DFT results

bare Mo(110), surface Mo atom (bonded to 10 Mo, and to 2 Cl of the adsorbate; 0.1 Å above the adsorbate-free surface's top heavy atom) beside the adsorbed product of the step MoCl5 → MoCl4* + Cl*, coverage 0.89 per nm²
functional: RPBE ΔSCF on r2SCAN+rVV10 geometries
remark: its lab check passed, but had no case like this; the product may have lower forms
Fermi-referenced Mo 3d5/2 XPS binding energy calibrated to a single measured peak: 227.73 eV
binding energy offset of the molybdenum 3d5/2 photoemission peak from the substrate's own peak: -0.16 eV